Calculated properties

PBEsol ΔSCF on r2SCAN+rVV10 geometries run on bare NiSi(010), in the setting Pnma, whose b is the shortest axis, surface Ni atom (bonded to 4 Si, and to C of the adsorbate; 0.3 Å above the adsorbate-free surface's top heavy atom) beside reacted Cr(CO)6 (split into C5CrO5 (on Ni and Si) and CO (on Ni)), coverage 0.89 per nm² (remark: its lab check passed, but had no case like this; the thin slab distorts; the surface is metastable, as it has a lower form; its calibration, in a metal, may not carry over; other products may be lower) finished: Ni 2p3/2 BE (vs. E_F, one-point calibration to experiment) = 853.30 eV
RPBE ΔSCF on r2SCAN+rVV10 geometries run on clean (110)-oriented NiAl surface, surface Ni atom (bonded to 6 Al and 4 Ni, and to I of the adsorbate; 0.1 Å below the adsorbate-free surface's top heavy atom; one of 2 alike) beside intact adsorbed TiI4, adsorbate coverage of 1.08 per nm² (remark: its lab check passed, but had no case like this; at best metastable, as a reacted form is lower) finished: Ni 2p3/2 BE (vs. E_F, one-point calibration to experiment) = 852.53 eV, ΔBE(Ni 2p3/2) vs. the substrate peak = -0.34 eV